Simulation summary

Ca substituting for La in orthorhombic LaGaO3 [Pnma] (1 in 8) was studied in GGA-PBEsol (remark: doubtful: the moment doesn't fit the electron count, so bands are partly filled on this k-mesh), where its net spin moment of the cell equals 0.509 μB and its largest spin moment on one atom equals 0.028 μB.
Within GGA-PBEsol, TaVRuAl [F-43m] is found to have a theoretical band gap of 0.00 eV.
A neutral Zr-on-Ta antisite in ZrTa2 [Fd-3m] (24-atom cell, Zr-rich) was studied in PET-OMat-S (machine-learned potential), where its defect formation energy equals 0.61 eV.
Zn2Hg2S3Se [Pm] was studied in GGA-PBEsol, where its bulk modulus equals 65 GPa.
A neutral missing fluorine atom (site 1 of 2) in Li2MgCoF6 [R3] (40-atom simulation cell) was studied in DD-r²SCANH (remark: doubtful: the result may owe much to the strain of another method's geometry), where its theoretical widest gap near the Fermi level equals 3.738 eV and its theoretical gap between filled and empty levels equals 3.589 eV.
Within WC, the (10-10) surface of W2Co3Ni3 [R32] (7.7 Å film) is found to have a net moment of 0.21 μB/atom.
An indium atom occupying a germanium lattice site (site 4 of 4) in Sn5Ge7 [P2] (1 in every 14 substituted) was studied in vdW-DF-cx, where its density of states within about 0.4 eV of the Fermi level equals 0.163 states/eV per atom.
ZnMoF6(11-20) [R-3] (7.8 Å thick film) was studied in HSE12s (remark: doubtful: the result may owe much to the strain of another method's geometry), where its electron affinity equals 7.39 eV.